Simulation summary

V2La2C3 (space group C2/m) by RPA@r²SCAN -> heat of formation -0.34 eV atom⁻¹